Calculated properties

| Formula | Symmetry | System | Method | Remark | Result |
|---|---|---|---|---|---|
| ZnInGaO4 | R3m | B on Zn's site, ordered model, charge +1, no free-carrier scattering, 1e20 defects/cm³ | HSE06 (partly with r2SCAN force constants) + T-matrix and Boltzmann transport | the same calculation in r2SCAN missed its lab check on dopants that give free carriers; the defect's scattering is probably a little low; the real, disordered material conducts heat much less well | mean defect scattering rate of 0.5 THz phonons 0.041 ns⁻¹; mean defect scattering rate of 1 THz phonons 1.0 ns⁻¹ |
| 3C-SiC | F-43m | Ti on C's site, charge +1, 1 unpaired electron, Ti relaxed off the site, like an interstitial beside a vacancy, no free-carrier scattering, 1e20 defects/cm³ | PBEsol (partly with r2SCAN force constants) + T-matrix and Boltzmann transport | the same calculation in r2SCAN missed its lab check on dopants that give free carriers; the defect's scattering is probably a little low; leaves out scattering by the defect's spin or reorientation; from a small supercell, whose images affect the defect strongly; sensitive to a small gap between the defect's levels | mean defect scattering rate of 2 THz phonons 0.62 ns⁻¹; mean defect scattering rate of 3 THz phonons 4.6 ns⁻¹; mean defect scattering rate of 4 THz phonons 41 ns⁻¹; mean defect scattering rate of 6 THz phonons 230 ns⁻¹; mean defect scattering rate of 8 THz phonons 220 ns⁻¹; mean defect scattering rate of 12 THz phonons 220 ns⁻¹ |